Computed values

r2SCAN + SOC predicts that N₂NaNb (space group R3̄m) has a valence spin splitting of 0.00 meV, a valence spin splitting coefficient α of 0.00 eV Å, a conduction spin splitting of 0.00 meV and a conduction spin splitting coefficient α of 0.00 eV Å.

r2SCAN + SOC gives Nb₂O₅ (space group C2) a valence spin splitting of 0.00 meV, a conduction spin splitting of 1 meV and a conduction spin splitting coefficient α of 0.06 eV Å.

r2SCAN + SOC gives AcBiK₂S₄ (space group P2/m) a valence spin splitting of 0.00 meV, a valence spin splitting coefficient α of 0.00 eV Å, a conduction spin splitting of 0.00 meV and a conduction spin splitting coefficient α of 0.00 eV Å.

r2SCAN + SOC gives AlCuGa₄Te₈ (space group P4̄2m) a valence spin splitting of 0.00 meV, a valence spin splitting coefficient α of 0.26 eV Å, a conduction spin splitting of 12 meV and a conduction spin splitting coefficient α of 0.27 eV Å.

r2SCAN + SOC gives As2Se5 (space group Fdd2) a valence spin splitting of 15 meV and a conduction spin splitting of 33 meV.

r2SCAN + SOC predicts that F₂FrH₄N (space group Pnma) has a valence spin splitting of 0.00 meV, a valence spin splitting coefficient α of 0.00 eV Å, a conduction spin splitting of 0.00 meV and a conduction spin splitting coefficient α of 0.00 eV Å.

r2SCAN + SOC gives C9H10Br3NO (space group P-1) a valence spin splitting of 0.00 meV, a valence spin splitting coefficient α of 0.00 eV Å, a conduction spin splitting of 0.00 meV and a conduction spin splitting coefficient α of 0.00 eV Å.

r2SCAN + SOC predicts that Bi₂Li₈O₁₀Pd (space group C2/m) has a valence spin splitting of 0.00 meV, a valence spin splitting coefficient α of 0.00 eV Å, a conduction spin splitting of 0.00 meV and a conduction spin splitting coefficient α of 0.00 eV Å.